Computed values

rev-vdW-DF2 run on solid Zn(bipy)(acac)2, crystallizing as discrete molecules in P212121, with Z = 4 for the primitive cell finished: mean Zn-O bond length = 2.088 Å, mean Zn-N bond length = 2.193 Å, shortest intermolecular O-H contact = 2.22 Å, shortest intermolecular C-H contact = 2.71 Å, shortest intermolecular O-C contact = 3.09 Å